N on O's site in amorphous InGaZnO4 of low density (5.53 g/cm³), charge 0, with N bonded to Ga at 2.01 Å, In at 2.23 Å, In at 2.30 Å, In at 2.48 Å, In at 2.54 Å
functional: r²SCAN
remark: a learned potential made the glass
Bader charge of that N: -1.29 e